Compound & Case & Functional & Remark & O 1s XPS binding energy referred to the vacuum level of the surface before adsorption and calibrated to a single measured peak [eV] & ΔBE(O 1s) vs. the substrate peak [eV] \\
\hline
OH-terminated α-cristobalite SiO2(101) bearing 4.9 single Si–OH groups per square nanometer & O atom (in C12H29HfO4; bonded to H, C and Hf; donating an H bond to O) of reacted Hf(OiPr)4 (turned into C12H29HfO4 (with H from the slab, on O)), coverage 0.61 per nm² & HSE06 ΔSCF on r2SCAN+rVV10 geometries & its lab check passed, but had no case like this; other products may be lower & 538.45 & 0.50 \\